{"compound": "Na3Y2Rh9O18", "space_group": "C2/m", "method": "r²SCAN", "atomic volume [Å3/atom]": 11.8}
{"compound": "MgZnSn2O6", "space_group": "R3", "method": "HSE", "atomic volume [Å3/atom]": 11.3}
{"compound": "CuSiSe2Br", "space_group": "Pmn21", "method": "r²SCAN+D4", "remark": "or more", "largest principal effective mass of holes [m_0]": 50}
{"compound": "Ti4AlGeC2", "space_group": "P-6m2", "method": "r²SCAN", "ρ(300 K) for 8 nm × 8 nm wire from r2SCAN [uOhm cm]": 26.0}
{"compound": "La3Ir2HgC2", "space_group": "Pmmm", "method": "r²SCAN+rVV10, from the Fermi surface", "average Drude plasma frequency [eV]": 4.38}
{"compound": "cubic perovskite caesium calcium fluoride", "space_group": "Pm-3m", "method": "r²SCAN", "atomic volume [Å3/atom]": 18.4}
{"compound": "Li2BeSe2", "space_group": "Ibam", "method": "HSE", "computed band gap [eV]": 3.88}
{"compound": "In2GeS2", "space_group": "R-3m", "method": "r²SCAN+rVV10", "atomic volume [Å3/atom]": 25.7}
{"compound": "Li4Zn5Si3", "space_group": "P-6m2", "method": "r²SCAN+rVV10, for the best-conducting or the mean polarisation", "lowest plasmon excitation energy (polarization-averaged or polarized along the best-conducting direction) [eV]": 13.99}
{"compound": "LiNiN", "space_group": "P-6m2", "method": "r²SCAN+rVV10", "density ρ [g/cm³]": 3.55, "E_coh per atom [eV per atom]": 3.85, "density of states at the Fermi level [per eV per atom]": 0.41}
{"compound": "Na2CuAlP2", "space_group": "Ibam", "method": "HSE", "computed band gap [eV]": 1.97}
{"compound": "CsBaAuHg3", "space_group": "P3m1", "method": "GGA-PBEsol", "heat of formation [eV per atom]": -0.41}
{"compound": "Na3(BF4)F2", "space_group": "P21/m", "method": "HSE", "computed band gap [eV]": 8.20}
{"compound": "KAlO2 (potassium metaaluminate)", "space_group": "I-42d", "method": "r²SCAN", "electronic contribution to the dielectric constant": 2.58, "frequency of the lowest-lying optical mode [cm⁻¹]": 103, "frequency of the highest optical mode at the Γ point (LO–TO splitting included) [cm⁻¹]": 936, "inverse effective dielectric constant (1/ε∞ − 1/ε_0)": 0.264}
{"compound": "TiNi3-type ThPd3", "space_group": "P63/mmc", "method": "r²SCAN, from the Fermi surface", "average Drude plasma frequency [eV]": 3.09}
{"compound": "Pd2SBr2", "space_group": "I41/amd", "method": "r²SCAN", "hole density-of-states effective mass [m_0]": 2.393, "energy separation between the highest and second-highest valence bands at the VBM k-point [eV]": 0.00}